Calculated properties

Within PBEsol (partly with r²SCAN force constants) + T-matrix and Boltzmann transport, S_{O} in beta-gallium sesquioxide [C2/m] (threefold (two octahedral Ga neighbors) O site, charge +2, S relaxed off the site, no free-carrier scattering, 1e20 defects/cm³) (remark: the same calculation in r2SCAN missed its lab check on dopants that give free carriers; the defect's scattering is probably a little low; the longest shear waves are probably too slow) is found to have a ⟨τ_ph-def⁻¹⟩ at 1 THz (IFC perturbation only) of 0.95 ns⁻¹.
Within r²SCAN + T-matrix and Boltzmann transport, interstitial Si in AlSb [F-43m] (charge +2, no free-carrier scattering, 1e20 defects/cm³) (remark: this method missed its lab check on dopants that give free carriers; the defect's scattering is probably a little low) is found to have a ⟨τ_ph-def⁻¹⟩ at 0.5 THz (IFC perturbation only) of 0.037 ns⁻¹, a ⟨τ_ph-def⁻¹⟩ at 1 THz (IFC perturbation only) of 0.98 ns⁻¹, a ⟨τ_ph-def⁻¹⟩ at 1.5 THz (IFC perturbation only) of 51 ns⁻¹, a ⟨τ_ph-def⁻¹⟩ at 2 THz (IFC perturbation only) of 55 ns⁻¹ and a ⟨τ_ph-def⁻¹⟩ at 3 THz (IFC perturbation only) of 53 ns⁻¹.
Ba_{Zn} in wurtzite zinc monoxide (neutral, 1e20 defects/cm³) was studied in PBEsol (partly with r²SCAN force constants) + T-matrix and Boltzmann transport (remark: the same calculation in r2SCAN missed its lab check; the longest shear waves are probably too slow), where its ⟨τ_ph-def⁻¹⟩ at 0.5 THz (IFC perturbation only) equals 0.11 ns⁻¹ and its ⟨τ_ph-def⁻¹⟩ at 1 THz (IFC perturbation only) equals 2.2 ns⁻¹.
Ce_{Zn} in rhombohedral IGZO (ZnInGaO4) [R3m] (ordered model, charge +2, no free-carrier scattering, 1e20 defects/cm³) was studied in HSE06 (partly with r²SCAN force constants) + T-matrix and Boltzmann transport (remark: the same calculation in r2SCAN missed its lab check on dopants that give free carriers; the defect's scattering is probably a little low; the real, disordered material conducts heat much less well), where its ⟨τ_ph-def⁻¹⟩ at 0.5 THz (IFC perturbation only) equals 0.16 ns⁻¹, its ⟨τ_ph-def⁻¹⟩ at 1 THz (IFC perturbation only) equals 2.6 ns⁻¹, its ⟨τ_ph-def⁻¹⟩ at 1.5 THz (IFC perturbation only) equals 23 ns⁻¹, its ⟨τ_ph-def⁻¹⟩ at 2 THz (IFC perturbation only) equals 51 ns⁻¹, its ⟨τ_ph-def⁻¹⟩ at 3 THz (IFC perturbation only) equals 80 ns⁻¹ and its ⟨τ_ph-def⁻¹⟩ at 4 THz (IFC perturbation only) equals 44 ns⁻¹.
Within PBEsol (partly with r²SCAN force constants) + T-matrix and Boltzmann transport, Ru_{Al} in wurtzite aluminium nitride (charge -2, 3 unpaired electrons, no free-carrier scattering, 1e20 defects/cm³) (remark: the same calculation in r2SCAN missed its lab check on dopants that give free carriers; the defect's scattering is probably a little low; leaves out scattering by the defect's spin or reorientation) is found to have a ⟨τ_ph-def⁻¹⟩ at 2 THz (IFC perturbation only) of 0.94 ns⁻¹, a ⟨τ_ph-def⁻¹⟩ at 3 THz (IFC perturbation only) of 5.7 ns⁻¹, a ⟨τ_ph-def⁻¹⟩ at 4 THz (IFC perturbation only) of 39 ns⁻¹, a ⟨τ_ph-def⁻¹⟩ at 6 THz (IFC perturbation only) of 180 ns⁻¹, a ⟨τ_ph-def⁻¹⟩ at 8 THz (IFC perturbation only) of 150 ns⁻¹ and a ⟨τ_ph-def⁻¹⟩ at 12 THz (IFC perturbation only) of 150 ns⁻¹.
Li on C's site in 4H-SiC [P63mc] (4H polytype, quasi-cubic (k) C site, charge +1, Li relaxed off the site, like an interstitial beside a vacancy, no free-carrier scattering, 1e20 defects/cm³) was studied in r²SCAN + T-matrix and Boltzmann transport (remark: this method missed its lab check on dopants that give free carriers; the defect's scattering is probably a little low), where its ⟨τ_ph-def⁻¹⟩ at 2 THz (IFC perturbation only) equals 1.5 ns⁻¹, its ⟨τ_ph-def⁻¹⟩ at 3 THz (IFC perturbation only) equals 12 ns⁻¹, its ⟨τ_ph-def⁻¹⟩ at 4 THz (IFC perturbation only) equals 81 ns⁻¹, its ⟨τ_ph-def⁻¹⟩ at 6 THz (IFC perturbation only) equals 260 ns⁻¹, its ⟨τ_ph-def⁻¹⟩ at 8 THz (IFC perturbation only) equals 170 ns⁻¹ and its ⟨τ_ph-def⁻¹⟩ at 12 THz (IFC perturbation only) equals 170 ns⁻¹.
Au_{i} in zincblende indium monophosphide (charge +1, no free-carrier scattering, 1e20 defects/cm³) was studied in PBEsol (partly with r²SCAN force constants) + T-matrix and Boltzmann transport (remark: the same calculation in r2SCAN missed its lab check on dopants that give free carriers; the defect's scattering is probably a little low; rough, as an atom is too loosely held to be harmonic), where its ⟨τ_ph-def⁻¹⟩ at 0.5 THz (IFC perturbation only) equals 0.067 ns⁻¹, its ⟨τ_ph-def⁻¹⟩ at 1 THz (IFC perturbation only) equals 3.7 ns⁻¹, its ⟨τ_ph-def⁻¹⟩ at 1.5 THz (IFC perturbation only) equals 90 ns⁻¹, its ⟨τ_ph-def⁻¹⟩ at 2 THz (IFC perturbation only) equals 68 ns⁻¹ and its ⟨τ_ph-def⁻¹⟩ at 3 THz (IFC perturbation only) equals 130 ns⁻¹.
Within r²SCAN + T-matrix and Boltzmann transport, Ir_{C} in cubic carbon (C) [Fd-3m] (charge -1, no free-carrier scattering, 1e20 defects/cm³) (remark: this method missed its lab check on dopants that give free carriers) is found to have a ⟨τ_ph-def⁻¹⟩ at 4 THz (IFC perturbation only) of 2.0 ns⁻¹, a ⟨τ_ph-def⁻¹⟩ at 6 THz (IFC perturbation only) of 14 ns⁻¹, a ⟨τ_ph-def⁻¹⟩ at 8 THz (IFC perturbation only) of 74 ns⁻¹, a ⟨τ_ph-def⁻¹⟩ at 12 THz (IFC perturbation only) of 280 ns⁻¹, a ⟨τ_ph-def⁻¹⟩ at 16 THz (IFC perturbation only) of 180 ns⁻¹ and a ⟨τ_ph-def⁻¹⟩ at 24 THz (IFC perturbation only) of 110 ns⁻¹.